Calculated properties

amorphous indium zinc oxide with an atomic In:Zn ratio of 1:5, O atom (bonded to 1 In and 3 Zn at 1.88 to 2.22 Å), defect-free quenched configuration #1 by HSE06 on r2SCAN geometries (remark: such values missed their lab check; a learned potential made the glass) → ¹⁷O quadrupole coupling constant (C_Q) 5.51 MHz
reaction cod* + O* → cyclo[CCH2CH2CHCHCH2CH2CH]* + OH* on Ir(211), cod: 1,5-cyclooctadiene by rev-vdW-DF2 (remark: this method missed its lab check) → activation energy relative to the separately adsorbed reactants 1.58 eV
SiN(CH3)2 adsorbate on the Si/Ti-terminated Ti5Si3(0001) facet by RPBE//rev-vdW-DF2 (remark: the same calculation in rev-vdW-DF2 missed its lab check; the program warned about an electronic state) → ΔE_form (ref. CH4(g), NH3(g), SiH4(g), H2(g)) 1.52 eV
the aqueous cleavage of the Si-Si bond of SiH2(OH)-Si(SiH3)(GeH3)2 (a cluster model of SiGe) by water, 3 further explicit waters, in pure water, direct path with no adduct by r2SCAN-D4/SMD//B3LYP-D4 (remark: this method missed its lab check) → Gibbs energy change ΔG for forming the prereaction complex from the separated reactants at 25 °C 12.7 kJ mol⁻¹, Gibbs energy of the first transition state relative to the separated reactants (Si-O forms, Si-Si breaks and 2 H transfers, 25 °C) 72.3 kJ/mol, free energy at 25 °C of the bond-cleaved intermediate with a new group on the centre, relative to the isolated reactants 48.2 kJ mol⁻¹, TS2 free energy referenced to the free reactants (H-transfer step, T = 25 °C) 42.9 kJ mol⁻¹, Gibbs free energy change from the separated reactants to the product complex at 25 °C -66.2 kJ mol⁻¹
4H-SiC (P63mc), Ge on C's site, 4H polytype, hexagonal (h) C site, charge +2, 2 unpaired electrons, no free-carrier scattering, averaged over directions by r2SCAN + T-matrix and Boltzmann transport (remark: this method missed its lab check on dopants that give free carriers; the defect's scattering is probably a little low; leaves out scattering by the defect's spin or reorientation; rough, as it's largely extrapolated to long waves; rough, as its electronic state depends on the k-points; the force constants are rough; sensitive to a small gap between the defect's levels) → 300 K lattice thermal conductivity at a defect density of 1E21 cm-3 45.7 W m⁻¹ K⁻¹
aqueous [AuBr(H2O)3]²⁺, square planar, singlet by B3LYP-D4/C-PCM with 12 explicit outer waters → d_avg(Au–Br) 2.427 Å, ⟨r(Au–OH2)⟩ 2.022 Å, number of H-bonds donated by the solute to the outer waters 6, number of HOH···solute hydrogen bonds from the outer waters 0.00
Al-doped HfO2/SiO2 on Si(001), model's 6 O atoms bonded to two Hf and one Al in the amorphous HfO2 in a stack by PBEsol on HSE06 geometries (remark: atoms' shifts narrowly missed their lab check; one small model of the interface; includes this model's interface dipole) → initial-state ⟨ΔBE⟩ of O 1s vs. the interior average of the amorphous SiO2 on top of the channel 0.43 eV, lowest initial-state O 1s chemical shift referenced to the average binding energy in the interior of the amorphous SiO2 on the upper channel surface 0.19 eV, initial-state shift of the oxygen 1s binding energy (highest value, relative to the mean inside the amorphous SiO2 on the channel's upper face) 0.83 eV
La2BiN (P4/nmm), r2SCAN structure by PBEsol + Boltzmann transport with a constant mean free path (remark: not checked against measurements; without dispersion, so weakly bound layers or chains may lie too far apart; it has a gap, or nearly one, in some functional, so may be no metal) → three-axis average of the transverse orbital MR at a field-mean free path product of 100 T nm 6.8 %, three-axis average of the transverse orbital MR at a field-mean free path product of 1000 T nm 120 %, longitudinal orbital magnetoresistance Δρ/ρ at Bℓ = 100 T nm, averaged over three axes 2.0 %, longitudinal orbital magnetoresistance Δρ/ρ at Bℓ = 1000 T nm, averaged over three axes 14 %
gaseous Ga(CH2SiMe3)Cl2, name: dichloro(trimethylsilylmethyl)gallium by B2GP-PLYP-D3(BJ)//ωB97X-D3(BJ) → IE_v 10.13 eV
aqueous cleavage of the Si-O bond of Si(OH)-O at a corner of the cube Si8O12, whose other corners bear H (a cluster model of SiO2) by HF2⁻, 3 added explicit waters, c(etchant) = 1 mol/L, along the associative path by LC-ωPBE-D3(BJ)/SMD//B3LYP-D4 (remark: this method missed its lab check) → Gibbs energy change ΔG for forming the prereaction complex from the separated reactants at 25 °C 20.0 kJ mol⁻¹, relative Gibbs energy of the intermediate adduct (25 °C, separated reactants taken as zero) 13.5 kJ mol⁻¹, free energy of the second transition state (Si–O bond breaking and hydrogen transfer) with respect to the isolated reactants at 25 °C 59.8 kJ mol⁻¹, Gibbs free energy change from the separated reactants to the product complex at 25 °C 16.7 kJ mol⁻¹
a rearranged form of fluorinated β-Ga2O3(010), with terminal F and bridging F, after replacing 2.9 O per nm² by 2 F each, 1.37 nm² cell by rev-vdW-DF2//r2SCAN+rVV10 (remark: a rebuilt layer, which a real surface needn't reach) → shift of the vacuum level from the unmodified surface, relative to the potential deep in the slab -0.05 eV
tetragonal P42/nmc Hf0.5Zr0.5O2 with Ce substituting 12.5% of the cations, film constrained in plane to the (111) net of the polar phase, biaxially strained by -2%, own lowest-energy orientation, alloy modeled by one Hf14Zr14Ce4O64 SQS by r2SCAN+rVV10 (remark: the tetragonal cell is distorted, and is tetragonal only on average) → average Bader charge of Ce 2.41 e, average Bader charge of Hf 2.73 e, average Bader charge of Zr 2.69 e, average Bader charge of O -1.34 e
GaInZnO4 (R3m), bismuth atom occupying a gallium lattice site (Bi_Ga), μi = μi(pure element) for every species by DFT-HSE06 (remark: not checked against measurements) → defect formation energy E^f for a mid-gap Fermi level 3.97 eV, lowest-formation-energy charge state at midgap 1 e, formation energy at the VBM for charge state +2 1.24 eV, formation energy at the VBM for charge state +1 2.45 eV, formation energy at the VBM for charge state 0 4.00 eV
CH3COOH + Ge(OH)3(OGe(OH)3) → Ge(OH)3(OC(O)(CH3)) + Ge(OH)4 (aqueous phase), 1 M undissociated species in pure water, implicit solvent only by ωB97M-V/C-PCM//B3LYP-D4 (remark: checked against only a few measurements) → reaction free energy at 25 °C 6.2 kJ mol⁻¹
p-OSG (SiCOH) with 2 CH3 per 3 Si (cell composition Si27C18O45H54), one Kr atom, bottleneck of one cell, d(center–nearest atom) = 2.56 Å in the unperturbed host, guest–host d_min = 2.92 Å for Kr···H by PBE0-D3(BJ) on r2SCAN+rVV10 geometries (remark: not checked against measurements; the glass is a bond-switching model) → energy barrier for permeation from the gas phase to the highest saddle point on the most favourable path through the glass -0.10 eV, diffusion energy barrier ΔE_diff (top of the easiest pathway through the glass, with the lowest-energy site as zero) 0.15 eV
surface reaction Ir(CH2CHCH)(CO)3_ads → Ir(CO)3_ads + CH2CHCH_ads at the Al/Ir-terminated (110) surface of IrAl by harmonic transition-state theory on RPBE//rev-vdW-DF2 → log10 of the forward rate coefficient in s⁻¹ at 200 °C 7.6, log10 of the forward rate coefficient in s⁻¹ at 300 °C 8.3, log10 of the forward rate coefficient in s⁻¹ at 400 °C 8.8, log10 of the reverse rate constant in s⁻¹ at 300 °C, per site at unit coverages 3.7
CoSi2, {100}-microfaceted close-packed step (A step) on the (111) surface, fluorite structure, unreconstructed, terrace ending in a whole Si-Co-Si layer, one layer high, from the vicinal (112) surface with terraces 8.7 Å wide, third lowest-energy edge termination in PBEsol at midway chemical potentials, whose least coordinated atom is Co with 4 neighbours, with 1 fewer Si atom per period than the crystal and its terraces would have, mean over the Co atoms with 7 neighbours within 2.76 Å by DFT-PBEsol → outward displacement from the bulk position normal to the vicinal surface 0.03 Å, average bond length change relative to bulk -0.5 %, occupied d-band center relative to the Fermi level -2.21 eV
e + ClNO2 → Cl + NO2+ + 2e (dissociative ionization, gas phase) by PBE0-D3(BJ)//ωB97X-D3(BJ) (remark: not checked against measurements) → thermochemical reaction threshold ΔE(0 K) 11.19 eV
beta-Si3N4, carbon atom occupying a nitrogen lattice site (C_N), N position 2c on the triad axis, defect charge -1, n_defect = 1 × 10²⁰ cm⁻³, carrier–phonon scattering omitted by r2SCAN + T-matrix and Boltzmann transport (remark: this method missed its lab check on dopants that give free carriers; the change in the bonds probably reaches beyond the atoms calculated; this method makes the pure crystal's conductivity far too high) → average phonon-defect scattering rate at 2 THz due to the mass difference only 0.00063 ns⁻¹, average phonon-defect scattering rate at 3 THz due to the mass difference only 0.0043 ns⁻¹, average phonon-defect scattering rate at 4 THz due to the mass difference only 0.0088 ns⁻¹, average phonon-defect scattering rate at 6 THz due to the mass difference only 0.064 ns⁻¹, average phonon-defect scattering rate at 8 THz due to the mass difference only 0.34 ns⁻¹, average phonon-defect scattering rate at 12 THz due to the mass difference only 2.9 ns⁻¹
Mg-substituted wurtzite ZnO (50% cation-site substitution), (0001) film, +2% biaxial strain, Zn24Mg24O48 SQS cell, homogeneous polarization switching via the h-BN-like structure by DFT (LDA) (remark: not checked against measurements) → polarization switching barrier 71.1 meV per formula unit, ΔE between final and initial polarization states, E_final − E_initial, with dopants kept on their original sites 0.0 meV per formula unit
gas-phase dissociation In(dmae)⁺ → In + dmae⁺ (rearranged), dmae: 2-dimethylaminoethoxo by ωB97M-V//ωB97X-D3(BJ) (remark: not checked against measurements) → ΔE_diss(0 K) 1.03 eV
α-cristobalite SiO2 (101) with silanol number αOH = 4.9 nm⁻² (single silanols), O atom (in C4H10AlO4; bonded to O and Al) of the adsorbed product of the step O-AlMe(OiPr)* + O3 → O-Al(OiPr)(OOOMe)* (earlier: AlMe2(OiPr) monomer binds at O-H and loses Me as CH4), θ = 0.61 nm⁻² by PBEsol ΔSCF on r2SCAN+rVV10 geometries (remark: its lab check passed, but had no case like this; the product may have lower forms; less sure, as electrons probably drifted into a level that the hole pulls down) → O 1s BE (vs. E_vac of the adsorbate-free surface, one-point calibration to experiment) 538.52 eV, XPS chemical shift of O 1s from the substrate component 0.58 eV
H-terminated Ge(111), reaction SiHSiH3(g) + H* → SiH2(SiH3)* (insertion in a surface bond) at a surface Ge atom, A = 1.25 nm² per surface cell by r2SCAN+rVV10 (remark: a structure isn't fully relaxed) → zero-point vibrational energy (ZPVE) correction to the reaction energy of the product relative to the separated reactants 0.13 eV
Al(C2H5)3Cl* on Al-terminated θ-CuAl2(001) by rev-vdW-DF2 (remark: this method missed its lab check) → formation energy (reference phases: Al(s), CH4(g), HCl(g), H2(g)) 1.63 eV
solid phase of Nb2I10, crystalline molecular solid, P-1 symmetry, primitive-cell Z = 1 by rev-vdW-DF2 → average Nb–I bond length 2.774 Å, shortest I···I contact between neighboring molecules 3.88 Å
P42/nmc tetragonal Hf0.5Zr0.5O2 containing 3.12% lanthanum and 3.12% tantalum on the metal sites, σ = 0, single SQS configuration, Hf15Zr15LaTaO64 by DFT-HSE06 (remark: not checked against measurements) → mean optical dielectric constant 4.60
gas-phase ion-pair formation e⁻ + Cu(acac)(NCMe) → Cu(acac)⁻ + MeCN⁺ + e⁻, NCMe: acetonitrile, acac: acetylacetonato by PBE0-D3(BJ)//ωB97X-D3(BJ) (remark: not checked against measurements) → thermochemical reaction threshold ΔE(0 K) 12.61 eV
short-circuited thin-film capacitor of (001)-oriented P4mm PbZr0.5Ti0.5O3 contacted by the SrO planes of two SrIrO3(001) electrodes, 17 cation planes thick, ending in (Zr,Ti)O2, ordered alloy, cubic perovskite SrIrO3 strained to fit the film, abrupt single-domain model, planes counted from the interface that the polarization points away from by r2SCAN+rVV10 (remark: not checked against measurements) → Fermi-level density of states of cation layer 13 1.8e-05 per eV per cation, Fermi-level density of states of cation layer 14 2.9e-05 per eV per cation, Fermi-level density of states of cation layer 15 0.00053 per eV per cation, Fermi-level density of states of cation layer 16 0.0016 per eV per cation, Fermi-level density of states of cation layer 17 0.022 per eV per cation
an adlayer of Al(CH3) on Al-terminated γ-TiAl(110), 1.37 nm² cell by RPBE//rev-vdW-DF2 (remark: not checked against measurements; at best metastable in rev-vdW-DF2) → average formation energy per adsorbate at a coverage of 10.2 nm⁻², relative to bulk Al and gas-phase CH4 and H2 0.83 eV, average formation energy per adsorbate at a coverage of 11.0 nm⁻², relative to bulk Al and gas-phase CH4 and H2 0.99 eV
short-circuited Ag(111)/Hf0.5Zr0.5O2(001)/Ag(111) capacitor with a polar Pca2_1 film, thickness = 8 cation planes, ordered alloy configuration, misfit strain applied to the fcc Ag electrodes, abrupt interfaces and a single domain assumed, polarization w.r.t. nonpolar cubic fluorite by PBEsol on r2SCAN+rVV10 geometries (remark: the same calculation in HSE06 missed its lab check) → electron Schottky barrier height with polarization pointing away from the interface 1.66 eV, Φn (P pointing toward the interface) 1.82 eV, EF − EV at the interface that the polarisation points away from 2.38 eV, EF − EV at the interface that the polarisation points towards 2.23 eV
the reaction HN(CH3)2* → CH3NHCH2* + H* on Ni(111) by harmonic transition-state theory on r2SCAN+rVV10//rev-vdW-DF2 (remark: the same calculation in rev-vdW-DF2 missed its lab check on barriers) → log10 of the forward rate coefficient in s⁻¹ at 200 °C 4.9, log10 of the forward rate coefficient in s⁻¹ at 300 °C 6.2, log10 of the forward rate coefficient in s⁻¹ at 400 °C 7.2, log10 of the reverse rate constant in s⁻¹ at 300 °C, per site at unit coverages 5.3, log10 of the reaction probability per gas-surface collision at 300 °C -0.2
electron-induced cleavage of a free Zr(NH2)4 molecule into neutral Zr(NH2)3, the NH2⁺ fragment ion and 2 outgoing electrons by CCSD(T)//ωB97X-D3(BJ) (remark: not checked against measurements) → thermochemical reaction threshold ΔE(0 K) 15.38 eV